First-principles data

Q: What does r²SCAN+U give for Rb3U2PuO9 (space group P3m1)?
A: The absolute value of the spin moment μ_S at the Pu site (SOC included) is 3.37 μB.

Task: estimate the r²SCAN+U+rVV10 result for Tl2MoBr6 (space group I4/m).
Answer: absolute value of the spin moment μ_S at the Mo site (SOC included) 1.60 μB